Simulation summary

rev-vdW-DF2 predicts that HexSH adsorbed on bare Mo(110) (molecular adsorption, coverage 0.89 nm⁻²) (remark: at best metastable, as a reacted form is lower in r2SCAN+rVV10) has a closest bonding distance of adsorbate S to surface Mo of 2.44 Å.